Computed values

Compound, Space group, Method, Result
Cs2LiAgSe2 (cesium lithium silver selenide), No. 72, r²SCAN+rVV10, conduction-band density-of-states effective mass 0.28 m_0; conduction band effective density of states Nc at 300 K 3.7e+18 cm^-3; energy separation between the two lowest conduction bands 0.02 eV; valence-band hole effective mass 1.1 m_0; density of states effective mass of holes 1.4 m_0; effective density of states in the valence band at 300 K 4.1e+19 cm^-3
manganese disulfide, No. 14, r²SCAN, conduction-band density-of-states effective mass 5.2 m_0; conduction band effective density of states Nc at 300 K 3e+20 cm^-3; energy separation between the two lowest conduction bands 0.00 eV; valence-band hole effective mass 3.7 m_0; density of states effective mass of holes 12 m_0; effective density of states in the valence band at 300 K 1.1e+21 cm^-3
Ba3AlP3 (barium aluminum phosphide), No. 62, r²SCAN+rVV10, conduction-band density-of-states effective mass 0.48 m_0; conduction band effective density of states Nc at 300 K 8.3e+18 cm^-3; energy separation between the two lowest conduction bands 0.28 eV; valence-band hole effective mass 1.4 m_0; density of states effective mass of holes 3.5 m_0; effective density of states in the valence band at 300 K 1.7e+20 cm^-3
SiO2, Pm-3m, r²SCAN, conduction-band density-of-states effective mass 0.77 m_0; conduction band effective density of states Nc at 300 K 1.7e+19 cm^-3; energy separation between the two lowest conduction bands 0.63 eV; density of states effective mass of holes 23 m_0; effective density of states in the valence band at 300 K 2.8e+21 cm^-3; energy separation between the two highest valence bands 0.00 eV
InAl2CrSe6 (indium aluminum chromium selenide), No. 15, r²SCAN, conduction-band density-of-states effective mass 6.0 m_0; conduction band effective density of states Nc at 300 K 3.7e+20 cm^-3; gap to the next-higher conduction band in the same spin channel 0.00 eV; valence-band hole effective mass 1.7 m_0; density of states effective mass of holes 4.1 m_0; effective density of states in the valence band at 300 K 2.1e+20 cm^-3
Ba2GeS5, No. 8, r²SCAN+rVV10, conduction-band density-of-states effective mass 1.8 m_0; conduction band effective density of states Nc at 300 K 6e+19 cm^-3; energy separation between the two lowest conduction bands 0.82 eV; valence-band hole effective mass 1.2 m_0; density of states effective mass of holes 2.6 m_0; effective density of states in the valence band at 300 K 1e+20 cm^-3
La4AsP2N, Cmcm, r²SCAN+rVV10, conduction-band density-of-states effective mass 0.48 m_0; conduction band effective density of states Nc at 300 K 8.2e+18 cm^-3; energy separation between the two lowest conduction bands 0.03 eV; valence-band hole effective mass 0.45 m_0; density of states effective mass of holes 0.57 m_0; effective density of states in the valence band at 300 K 1.1e+19 cm^-3
MgInAlTe4 (magnesium indium aluminum telluride), No. 82, r²SCAN+rVV10, conduction-band density-of-states effective mass 0.44 m_0; conduction band effective density of states Nc at 300 K 7.4e+18 cm^-3; energy separation between the two lowest conduction bands 0.71 eV; valence-band hole effective mass 0.77 m_0; density of states effective mass of holes 2.2 m_0; effective density of states in the valence band at 300 K 8.3e+19 cm^-3
SrY2TiN4 (strontium yttrium titanium nitride), No. 63, r²SCAN, conduction-band density-of-states effective mass 0.97 m_0; conduction band effective density of states Nc at 300 K 2.4e+19 cm^-3; energy separation between the two lowest conduction bands 0.53 eV; valence-band hole effective mass 0.81 m_0; density of states effective mass of holes 0.88 m_0; effective density of states in the valence band at 300 K 2.1e+19 cm^-3
CeCoO3, Cmcm, r²SCAN+U, conduction-band density-of-states effective mass 38 m_0; conduction band effective density of states Nc at 300 K 5.8e+21 cm^-3; gap to the next-higher conduction band in the same spin channel 0.00 eV; valence-band hole effective mass 3.0 m_0; density of states effective mass of holes 5.8 m_0; effective density of states in the valence band at 300 K 3.5e+20 cm^-3
CaMgZn2O4 (calcium magnesium zinc oxide), No. 121, r²SCAN, conduction-band density-of-states effective mass 0.31 m_0; conduction band effective density of states Nc at 300 K 4.4e+18 cm^-3; energy separation between the two lowest conduction bands 3.24 eV; valence-band hole effective mass 2.3 m_0; density of states effective mass of holes 3.9 m_0; effective density of states in the valence band at 300 K 1.9e+20 cm^-3
Li3Mg2TaO6 (lithium magnesium tantalum oxide), No. 12, r²SCAN, conduction-band density-of-states effective mass 2.0 m_0; conduction band effective density of states Nc at 300 K 6.9e+19 cm^-3; energy separation between the two lowest conduction bands 0.28 eV; valence-band hole effective mass 2.0 m_0; density of states effective mass of holes 6.0 m_0; effective density of states in the valence band at 300 K 3.7e+20 cm^-3